Q: What does PBEsol+U+SOC give for RbFeO6I [P312, No. 149] (at 10 GPa)?
A: The magnetization M is 0.2 Bohr magnetons per atom.

Q: What does GGA-PBEsol give for Cd7STe6 [R3m, No. 160] (ε_biax = +0.5% in the (0001) plane)?
A: The atomic volume is 33 Å^3/atom.

Task: estimate the r²SCAN result for KLaZrSnO6 [P-421m].
Answer: mass per unit volume 5.913 g cm⁻³, mean nearest-neighbour (NN) spacing 2.177 Å, a-axis lattice constant 5.723 Å and unit-cell edge length c 8.298 Å

Task: estimate the GGA-PBEsol result for MnFe3Ni8 [Fmmm].
Answer: polycrystalline longitudinal sound velocity 6.130 km/s, aggregate shear-wave velocity VS 3.334 km/s and ΘD (elastic) 501.7 K